{"formula": "MgCdGe2P4", "sg": "I-4", "xc": "r²SCAN", "powder d [pm/V]": 72.2, "largest d with pump and harmonic polarised alike [pm/V]": 98.7, "Miller ratio [pm/V]": 0.118}
{"formula": "CaMgNiF6 (calcium magnesium nickel fluoride)", "sg": "P-31c", "xc": "r²SCAN+U", "volume [Å³/atom]": 12.6}
{"formula": "Zn4MnSe5 (zinc manganese selenide)", "sg": "Cm", "xc": "r²SCAN and PBEsol+U", "largest longitudinal e [C/m²]": 0.03, "largest longitudinal d [pC/N]": 0.4, "largest shear d [pC/N]": 0.9, "size of hydrostatic d [pC/N]": 0.1, "largest longitudinal g [mV m/N]": 4.6, "largest thickness coupling k2 [%]": 0.0}
{"formula": "K2Mg(NH2)4", "sg": "P21/c", "case": "electrons", "xc": "r²SCAN with spin–orbit coupling", "highest power factor over relaxation time (300 K) [×10¹⁰ W/(m K² s)]": 2.8, "highest power factor over relaxation time (600 K) [×10¹⁰ W/(m K² s)]": 8.0, "highest power factor over relaxation time (900 K) [×10¹⁰ W/(m K² s)]": 14}
{"formula": "alpha-titanium nitride bromide", "case": "at 300 K", "xc": "r²SCAN+rVV10", "lattice thermal conductivity [W/(m K)]": 10, "isotopically pure lattice thermal conductivity [W/(m K)]": 11, "lattice thermal conductivity in 100 nm grains [W/(m K)]": 6.7, "lattice thermal diffusivity [mm²/s]": 5.7, "isochoric heat capacity [MJ/(m³ K)]": 1.83, "heat capacity weighted anharmonic linewidth percent of frequency": 2.0}
{"formula": "Zn2GeSiN4", "sg": "I-4", "xc": "r²SCAN", "rms displacement at 298 K (Zn, c) [Å]": 0.072, "rms displacement at 298 K (Zn, perpendicular to c) [Å]": 0.066, "rms displacement at 298 K (Ge, c) [Å]": 0.053, "rms displacement at 298 K (Ge, perpendicular to c) [Å]": 0.053, "rms displacement at 298 K (Si, c) [Å]": 0.053, "rms displacement at 298 K (Si, perpendicular to c) [Å]": 0.053}
{"formula": "Zn2GeTe4", "sg": "I-42m", "xc": "HSE06 with spin–orbit coupling", "undoped carriers of each sign (600 K) [per cm³]": 7.3e+15, "undoped carriers of each sign (900 K) [per cm³]": 2.7e+17}
{"formula": "Zn2SeS", "sg": "P-4m2", "xc": "r²SCAN", "mean linear thermal expansion (100 K) [ppm/K]": 3.3, "mean linear thermal expansion (200 K) [ppm/K]": 6.6, "mean linear thermal expansion (300 K) [ppm/K]": 7.7, "mean linear thermal expansion (400 K) [ppm/K]": 8.1, "mean linear thermal expansion (500 K) [ppm/K]": 8.3, "mean linear thermal expansion (700 K) [ppm/K]": 8.4}
{"formula": "Na2ZnSiO4 (sodium zinc orthosilicate)", "sg": "Pna21", "xc": "r²SCAN", "largest Pockels coefficient [pm/V]": 1.28, "largest n3r [pm/V]": 5.41, "largest n3r over the permittivity along the field [pm/V]": 0.63}
{"formula": "BaLu2S4 (barium lutetium sulfide)", "sg": "Pnma", "xc": "r²SCAN", "rms displacement along one axis at 0 K (Ba) [Å]": 0.038, "rms displacement along one axis at 0 K (Lu) [Å]": 0.034, "rms displacement along one axis at 0 K (S) [Å]": 0.051}
{"formula": "LaMgSi2", "sg": "I41/amd", "xc": "r²SCAN", "plasma energy [eV]": 3.1, "root mean square Fermi speed [×10⁶ m/s]": 0.63, "coupling weighted logarithmic mean phonon energy [meV]": 21, "coupling weighted root mean square phonon energy [meV]": 25, "lambda times mean square phonon energy [meV²]": 160, "phonon energy below which half of lambda lies [meV]": 22}
{"formula": "CuGaAlO4 (copper gallium aluminum oxide)", "sg": "P4122", "xc": "r²SCAN", "isochoric specific heat at 298 K [J/(g K)]": 0.563}
{"formula": "CuSeF", "sg": "C2/m", "xc": "r²SCAN+rVV10", "mean on site force constant (Cu) [N/m]": 119, "mean on site force constant (Se) [N/m]": 130, "mean on site force constant (F) [N/m]": 68}
{"formula": "TiAsTe", "sg": "Immm", "xc": "r²SCAN", "resistivity at 300 K [μΩ cm]": 51.0}
{"formula": "PuRu2Si2", "sg": "I4/mmm", "xc": "r²SCAN", "magnetic moment [μB/atom]": 0.00}
{"formula": "Ti6CN", "sg": "P-31c", "xc": "r²SCAN", "mean phonon frequency (Ti) [cm-1]": 229, "mean phonon frequency (C) [cm-1]": 549, "mean phonon frequency (N) [cm-1]": 517}